Simulation summary

trigonal Pt₃Be₂(202̄1) surface in P3̄m1 by DFT (r2SCAN) => surface energy σ 2.30 J m-2
monoclinic Mn₃Pd₇(101̄) surface in C2/m by DFT (r2SCAN) => surface energy σ 1.79 J m-2
1T-SiTe2 in P-3m1, (01-13) surface by vdW-DF3-opt2 => surface energy σ 0.26 J m-2
tetragonal TaWSi₄(211) surface in P4/mmm by DFT (r2SCAN) => surface energy σ 2.44 J m-2
rhombohedral Zn₃Al₂Te₆(022̄1) surface in R3 by r2SCAN+rVV10 => surface energy σ 0.54 J m-2
Cs2Pb2Te3 in C2/c, (021) surface by r2SCAN+rVV10 (remark: perhaps lowered by a distortion) => surface energy σ 0.27 J m-2
beta-magnesium pyrophosphate(110) surface by DFT (r2SCAN) => surface energy σ 0.59 J m-2
tetragonal Ta₄ZnB(210) surface in P4/mcc by DFT (PBEsol) => surface energy σ 2.99 J m-2
LaPt2Al2 in P4/nmm, (201) surface by DFT (r2SCAN) => surface energy σ 1.31 J m-2
rhombohedral NaCd₄As₃(101̄1) surface in R3̄m by DFT (r2SCAN) => surface energy σ 0.46 J m-2
Gd3Ga5O12 in Ia-3d, (110) surface by DFT (r2SCAN) => surface energy σ 1.87 J m-2
hexagonal TiAsH(202̄1) surface in P6̄m2 by r2SCAN+rVV10 => surface energy σ 1.68 J m-2